Calculated properties

At the ωB97M-V//ωB97X-D3(BJ) level, the gas-phase O-loss channel [H2NO]⁺ → [NH2]⁺ + O (remark: not checked against measurements) shows a D(0 K) of 5.84 eV.
At the ωB97M-V//ωB97X-D3(BJ) level, the gas-phase dissociation ZnCl(NMe2)⁺ → Zn(NMe2) + Cl⁺ (remark: not checked against measurements) shows a D(0 K) of 9.70 eV.
According to ωB97M-V//ωB97X-D3(BJ), the gas-phase dissociation SiH(NMe2)3⁺ → SiH(NMe2)2⁺ + NMe2 (remark: not checked against measurements) has a D(0 K) of 2.10 eV.
At the ωB97M-V//ωB97X-D3(BJ) level, the gas-phase dissociation Rh(acac)(C2H4)2⁻ → Rh(acac)(C2H4)⁻ + C2H4 (acac: acetylacetonato) (remark: not checked against measurements) shows a D(0 K) of 0.93 eV.
At the ωB97M-V//ωB97X-D3(BJ) level, the gas-phase dissociation InMe(SH)⁻ → InMe⁻ + SH (remark: not checked against measurements) shows a D(0 K) of 3.63 eV.
At the ωB97M-V//ωB97X-D3(BJ) level, the gas-phase dissociation RuCp(allyl)⁻ → RuCp⁻ + allyl (remark: not checked against measurements; a ground state's spin is unsure) shows a D(0 K) of 3.95 eV.
At the ωB97M-V//ωB97X-D3(BJ) level, anion dissociation (BF2Cl⁻ → BF2 + Cl⁻, gas phase) (remark: not checked against measurements; the ion is at best metastable) shows a D(0 K) of 1.48 eV.
According to ωB97M-V//ωB97X-D3(BJ), the dissociation of Ir(PH3)⁺ into Ir and PH3⁺ in the gas phase (remark: not checked against measurements; includes a large, rough spin-orbit shift) has a D(0 K) of 4.54 eV.
According to ωB97M-V//ωB97X-D3(BJ), the gas-phase dissociation CF2ClBr⁻ → CF2Cl⁻ + Br (remark: not checked against measurements) has a D(0 K) of 1.68 eV.
At the ωB97M-V//ωB97X-D3(BJ) level, the gas-phase dissociation C2HCl3⁻ → CCl2⁻ + CHCl (parent molecule: trichloroethylene) (remark: not checked against measurements; a ground state's spin is unsure) shows a D(0 K) of 4.59 eV.
At the ωB97M-V//ωB97X-D3(BJ) level, the dissociation of B(SiH3)⁺ into B and SiH3⁺ in the gas phase (remark: not checked against measurements) shows a D(0 K) of 2.33 eV.
At the ωB97M-V//ωB97X-D3(BJ) level, the gas-phase dissociation SiF(OMe)2⁺ → SiF(OMe) + OCH3⁺ (rearranged) (remark: not checked against measurements) shows a D(0 K) of 2.98 eV.
According to ωB97M-V//ωB97X-D3(BJ), the gas-phase dissociation InMe2(OAc)⁻ (rearranged) → InMe(OAc) + CH3⁻ (remark: not checked against measurements) has a D(0 K) of 2.98 eV.
According to ωB97M-V//ωB97X-D3(BJ), the gas-phase dissociation ZrCpF3⁺ → ZrF3⁺ + Cp (remark: not checked against measurements) has a D(0 K) of 2.84 eV.
At the ωB97M-V//ωB97X-D3(BJ) level, the gas-phase dissociation Ge(O)Me2⁺ → GeMe2 + O⁺ (remark: not checked against measurements; a structure keeps a stray imaginary mode) shows a D(0 K) of 9.70 eV.
At the ωB97M-V//ωB97X-D3(BJ) level, the gas-phase dissociation Mn(allyl)⁺ → Mn⁺ + allyl (remark: not checked against measurements) shows a D(0 K) of 1.80 eV.